DFT results

trigonal TaV3Ga2C2 in P3m1, #156 by BLYP => electronic density of states near the Fermi level (within about 0.2 eV) 0.573 states/eV per atom
cubic Cs3CrF6 in Fm-3m, #225 by PET-OMat-S (machine-learned potential) => Hill-averaged shear modulus G_H 7.55 GPa, Hill-averaged Young's modulus 20.90 GPa, elastic modulus C11 64.23 GPa, elastic modulus C12 12.69 GPa, elastic modulus C44 2.20 GPa, highest Γ-point phonon frequency of the simulation cell 501.8 cm^-1
orthorhombic LaCoNiAs2 in Cmme, #67, Si_{As} defect (4-fold site), 1/12 substitution by DFT (LDA) => electronic density of states near the Fermi level (within about 0.4 eV) 0.656 states/eV per atom
Fe2Ni7 in P-31m, (0001) surface, 6.0 Å film by DFT-r2SCAN => surface energy per unit area 2.01 J/m²
rhombohedral ZnInPS(11-20) surface in R3m, #160, 16.0-Å-thick slab by DFT-PBEsol => electron affinity (EA) 4.09 eV
NbMo2Pt in P42/mmc, Ta substituting for Mo, 1 in 16 by DFT-PBEsol => a-axis lattice constant 5.014 Å, c 5.038 Å, average distance from the impurity site to the 14 nearest atoms 2.934 Å, ΔV_atom/V_atom 0.511 %
hexagonal Ti6SiC2 in P-6, #174 by MS-PBEl => cell volume per atom 13.0 Å^3/atom
rhombohedral CaPd2NiGa4(10-10) surface in R-3m, #166, 3.6-Å-thick slab by DFT-HSE06 => calculated band gap 0.00 eV
monoclinic Zn2In4Se7S in Pm, #6 by HSE06+D3(BJ) => calculated band gap 0.48 eV
tetragonal Mg2HfIn in P4/mmm, #123, Nb_{Hf} defect, 1/8 substitution by SevenNet-0 (machine-learned potential) => substitutional energy 0.77 eV
orthorhombic La3Cu(100) surface in Imm2, #44, 9.0-Å-thick slab by DFT-HSE06 => work function Φ 2.87 eV
trigonal HfZrSn2Se8 in P3m1, #156, S_{Se} defect (site 7 of 8), 1/32 substitution by rVV10 => substitutional energy -0.57 eV
monoclinic Cs2TaF2Br4 in C2/m, #12, neutral Ta_{i} defect, 36-atom host supercell, chemical potentials taken from the elemental phases by DFT-PBEsol => ΔE_f 3.55 eV
tetragonal Hf3Sc3Mn2Ru4 in I4/mmm, #139 by DFT-PBEsol => cell volume per atom 16.0 Å^3/atom
tetragonal CrMnAl2 in P4mm, #99 by PET-OMat-S (machine-learned potential) => cell volume per atom 12.7 Å^3/atom
triclinic K2GeSe3 in P-1, #2, Cl_{Se} defect (site 1 of 3), 1/18 substitution by DFT-PBEsol (remark: doubtful) => calculated largest gap near E_F 0.674 eV
Ca4Ir in I41/amd, (001) surface, 6.1 Å film by PET-MAD-S 1.6 (machine-learned potential) => surface energy per unit area 0.53 J/m²
tetragonal Rh8Co in I4/mmm, #139 by PBEsol+DMFT (remark: not the ground state) => largest lasting magnetic moment of any d shell in the paramagnetic regime 0.795 Bohr magnetons, maximum short-time (τ = 0) d-shell moment 1.714 Bohr magnetons, quasiparticle mass enhancement 1.401
tetragonal Hf3Ti2N5 in I4/mmm, #139 by HISS => calculated band gap 0.00 eV
trigonal CdHgTe2 in P3m1, #156, Li_{Hg} defect (site 2 of 2), 1/8 substitution by DFT-HSE06 (remark: doubtful: it includes the strain energy of another functional's geometry) => substitutional energy -0.48 eV
BaCu2O2 in I41/amd, Pb substituting for Cu, 1 in 12 by DFT-HSE06 (remark: doubtful) => calculated largest gap near E_F 0.837 eV, total magnetic moment per cell 0.000 Bohr magnetons, maximum spin magnetic moment on a single atom 0.000 Bohr magnetons
orthorhombic Sr2AgGa in Amm2, #38 by HISS => calculated band gap 0.00 eV
CsYCdBr6 in P312, (11-20) surface, 14.3 Å film by vdW-DF-cx (remark: doubtful: it includes the strain energy of another functional's geometry) => surface energy per unit area 0.22 J/m²
hexagonal RhSn in P63/mmc, #194 by MS-B86bl => electronic density of states near the Fermi level (within about 0.2 eV) 0.377 states/eV per atom, average electron speed at the Fermi level 7.986 10⁵ m/s